Calculated properties

With r2SCAN meta-GGA, we obtain for Ru2Zn6Ga [C2/m] a 4d orbital population per Ru atom (occupied states) of 7.9, an occupied Ru 4d band centre relative to EF of -2.24 eV, a 3d orbital population per Zn atom (occupied states) of 10, an occupied Zn 3d band centre relative to EF of -7.71 eV, a 4s orbital population per Ga atom (occupied states) of 1.3 and an occupied Ga 4s band centre relative to EF of -7.49 eV.
Calculations on C₈H₁₃ClN₄O₃ [No. 5] with r2SCAN+rVV10 yield a 2p orbital population per N atom (occupied states) of 3.7, a VBM-referenced center of mass of the occupied N 2p partial DOS of -6.15 eV, a 3p orbital population per Cl atom (occupied states) of 5.7 and a VBM-referenced center of mass of the occupied Cl 3p partial DOS of -0.87 eV.
With r2SCAN meta-GGA, we obtain for Ce₃Rh₄Si₄ [No. 71] a 3p orbital population per Si atom (occupied states) of 2.7 and an occupied Si 3p band centre relative to EF of -3.20 eV.
With r2SCAN meta-GGA, we obtain for Mg₁₆TaAl₁₂ [No. 160] a 5d orbital population per Ta atom (occupied states) of 4.4, an occupied Ta 5d band centre relative to EF of -1.85 eV, a 3p orbital population per Al atom (occupied states) of 3.0 and an occupied Al 3p band centre relative to EF of -3.38 eV.
Calculations on FrTaN2 [I-42d] with r2SCAN meta-GGA yield a 5d orbital population per Ta atom (occupied states) of 2.9, a VBM-referenced center of mass of the occupied Ta 5d partial DOS of -3.11 eV, a 2p orbital population per N atom (occupied states) of 4.2 and a VBM-referenced center of mass of the occupied N 2p partial DOS of -2.26 eV.
Calculations on La₆Cu₂Au [No. 71] with r2SCAN meta-GGA yield a 5d orbital population per La atom (occupied states) of 2.3, an occupied La 5d band centre relative to EF of -1.36 eV, a 4f orbital population per La atom (occupied states) of 0.1, an occupied La 4f band centre relative to EF of -1.25 eV, a 3d orbital population per Cu atom (occupied states) of 9.6 and an occupied Cu 3d band centre relative to EF of -3.37 eV.
Calculations on NiRh4CuAl2 [P4/mmm] with r2SCAN meta-GGA yield a 3p orbital population per Al atom (occupied states) of 2.1 and an occupied Al 3p band centre relative to EF of -3.80 eV.
With r2SCAN+rVV10, we obtain for CsRbPdH₂ [No. 160] a 5p orbital population per Cs atom (occupied states) of 6.0, a VBM-referenced center of mass of the occupied Cs 5p partial DOS of -8.58 eV, a 4p orbital population per Rb atom (occupied states) of 6.0, a VBM-referenced center of mass of the occupied Rb 4p partial DOS of -11.34 eV, a 4d orbital population per Pd atom (occupied states) of 9.6 and a VBM-referenced center of mass of the occupied Pd 4d partial DOS of -0.78 eV.
With r2SCAN+rVV10, we obtain for TlNpS₂F [No. 11] a 6s orbital population per Tl atom (occupied states) of 1.9, a VBM-referenced center of mass of the occupied Tl 6s partial DOS of -3.66 eV, a 6p orbital population per Tl atom (occupied states) of 0.7, a VBM-referenced center of mass of the occupied Tl 6p partial DOS of -3.56 eV, a 6d orbital population per Np atom (occupied states) of 1.9 and a VBM-referenced center of mass of the occupied Np 6d partial DOS of -3.53 eV.
Calculations on Ni₅PdGa₂ [No. 55] with r2SCAN meta-GGA yield a 4p orbital population per Ga atom (occupied states) of 2.4 and an occupied Ga 4p band centre relative to EF of -4.27 eV.
Calculations on BaGe(IO₃)₆ [No. 146] with r2SCAN meta-GGA yield a 5p orbital population per I atom (occupied states) of 2.2, a VBM-referenced center of mass of the occupied I 5p partial DOS of -5.07 eV, a 2p orbital population per O atom (occupied states) of 4.9 and a VBM-referenced center of mass of the occupied O 2p partial DOS of -2.35 eV.
Calculations on Hg₂MoF₅ [No. 12] with r2SCAN+U yield a 5d orbital population per Hg atom (occupied states) of 10, an occupied Hg 5d band centre relative to EF of -6.72 eV, a 4d orbital population per Mo atom (occupied states) of 3.5, an occupied Mo 4d band centre relative to EF of -5.30 eV, a 2p orbital population per F atom (occupied states) of 5.6 and an occupied F 2p band centre relative to EF of -5.82 eV.
Calculations on Rh₄Ge₃As [No. 6] with r2SCAN meta-GGA yield a 4s orbital population per As atom (occupied states) of 1.6, an occupied As 4s band centre relative to EF of -11.96 eV, a 4p orbital population per As atom (occupied states) of 3.3 and an occupied As 4p band centre relative to EF of -4.50 eV.
With r2SCAN+U, we obtain for Cs₅Np₂F₁₂ [No. 2] a 2p orbital population per F atom (occupied states) of 5.6 and an occupied F 2p band centre relative to EF of -5.19 eV.
With r2SCAN meta-GGA, we obtain for Ti₄AuSnN₂ [No. 187] a 3d orbital population per Ti atom (occupied states) of 2.8, an occupied Ti 3d band centre relative to EF of -2.69 eV, a 5d orbital population per Au atom (occupied states) of 9.6, an occupied Au 5d band centre relative to EF of -4.86 eV, a 5s orbital population per Sn atom (occupied states) of 1.4 and an occupied Sn 5s band centre relative to EF of -8.25 eV.
With r2SCAN meta-GGA, we obtain for ordered LaGa₀.₈Al₀.₂ [No. 123] a 4p orbital population per Ga atom (occupied states) of 1.9, an occupied Ga 4p band centre relative to EF of -1.41 eV, a 3p orbital population per Al atom (occupied states) of 1.9 and an occupied Al 3p band centre relative to EF of -1.43 eV.